1. ZrAl2Si in I-4m2: the RPA on formation and cohesion (on r²SCAN's orbitals) (remark: from hcp Zr) ACFDT-RPA formation energy -0.45 eV/atom
2. TaB in Fm-3m: the RPA on formation and cohesion (on r²SCAN's orbitals) ACFDT-RPA formation energy -0.68 eV/atom, cohesive energy in the random-phase approximation 7.51 eV/atom
3. α-Al2O3 in R-3c: the RPA on formation and cohesion (on r²SCAN's orbitals) ACFDT-RPA formation energy -3.41 eV/atom, cohesive energy in the random-phase approximation 6.17 eV/atom [experiment: formation enthalpy -1670 kJ/mol, or -3.462 eV/atom (corundum, 293 K), cohesive energy 6.342 eV per atom (hexagonal, 0 K)]
4. HfTaC2 in R-3m: the RPA on formation and cohesion (on r²SCAN's orbitals) ACFDT-RPA formation energy -0.94 eV/atom, cohesive energy in the random-phase approximation 8.10 eV/atom
5. 3C-SiC: the RPA on formation and cohesion (on r²SCAN's orbitals) ACFDT-RPA formation energy -0.35 eV/atom, cohesive energy in the random-phase approximation 6.14 eV/atom [experiment: formation enthalpy -65.3 kJ/mol (cubic, beta, 298.15 K), cohesive energy 6.15 eV per atom (zincblende)]